First-principles data

formula; space group; system; functional; remark; result
wurtzite AlN; P63mc, no. 186; Cl_N defect, μ_tot(q = +1) = 1 μB, μ_tot(q = 0) = 0 μB, q = 0 in a metastable atomic configuration; HISS; this method missed its lab check; "transition level above valence band (+1/0) 5.81 eV; transition level below conduction band (+1/0) 0.80 eV"
W-substitutional Ti in freestanding ML 2H-WTe2; -; -; dielectric-dependent range-separated hybrid r²SCAN; such values missed their lab check; "transition level above valence band (+1/0) 0.16 eV; transition level below conduction band (+1/0) 1.74 eV; transition level relative to the vacuum level (+1/0) -5.04 eV; transition level above valence band (0/-1) 0.80 eV; transition level below conduction band (0/-1) 1.10 eV; transition level relative to the vacuum level (0/-1) -4.40 eV"
Ga2O3 in the amorphous phase; -; "O atom (bonded to 3 Ga; 2.60 Å from the defect) at interstitial H (charge -1; as H on metal; nearest metals Ga at 1.6 Å, Ga at 2.8 Å, Ga at 2.9 Å, Ga at 3.0 Å and Ga at 3.2 Å)"; LAK on r²SCAN geometries; "such values missed their lab check; a learned potential made the glass; usually not the lowest form at this charge"; quadrupole coupling C_Q of ¹⁷O 5.27 MHz
gaseous Nb(SiMe3)F4; -; name: tetrafluoro(trimethylsilyl)niobium; ωB97M-V//ωB97X-D3(BJ); -; "share of the orbital emptied by vertical ionization that lies outside the free atoms' occupied shells 6 %; root-mean-square radius of the orbital emptied by vertical ionization 1.9 Å"
rhombohedral BaTiO3; R3m; Rh on Ba's site; r²SCAN with HSE06 band edges; a further charge may be stable; "highest stable charge 3 e; lowest stable charge -1 e"
rock salt MgO; -; (Va_Mg–Al_Mg) defect complex, ground-state configuration in each charge state; HSE; "the supercell may bias an open shell's anisotropy; not checked against measurements"; "transition level above the valence band top at a hydrostatic volume change of -1.5% (0/-1) 0.741 eV; transition level above the valence band top at a hydrostatic volume change of +1.5% (0/-1) 0.728 eV; transition level above the valence band top at -2% biaxial strain in the (001) plane in the most favourable orientation (0/-1) 0.679 eV; transition level above the valence band top at +2% biaxial strain in the (001) plane in the most favourable orientation (0/-1) 0.693 eV; transition level above the valence band top at -1% strain under uniaxial stress along [110] in the most favourable orientation (0/-1) 0.695 eV; transition level above the valence band top at +1% strain under uniaxial stress along [110] in the most favourable orientation (0/-1) 0.692 eV"
reaction MoO2(acac)2(g) + 2 Si2H6(g) → Mo(s) + 2 CH3C(O)CHCCH2(g) + 4 SiO(g) + 7 H2(g); -; acac: acetylacetonate; rev-vdW-DF2; this method missed its lab check, putting depositions too far uphill; "electronic reaction energy 9.28 eV; reaction free energy with each gas at 1 bar (200 °C) 1.84 eV; reaction free energy with each gas at 1 bar (300 °C) 0.47 eV; reaction free energy with each gas at 1 bar (400 °C) -0.91 eV"
gaseous In(vinyl); -; name: vinylindium; binary-encounter-Bethe (BEB) theory on G0W0 levels//ωB97X-D3(BJ); not checked against measurements; "electron-impact ionization rate coefficient (Maxwellian electrons, kT = 2 eV) 7.7e-16 m³/s; electron-impact ionization rate coefficient (Maxwellian electrons, kT = 3 eV) 4.4e-15 m³/s; electron-impact ionization rate coefficient (Maxwellian electrons, kT = 5 eV) 2.1e-14 m³/s; electron-impact ionization rate coefficient (Maxwellian electrons, kT = 10 eV) 8.6e-14 m³/s"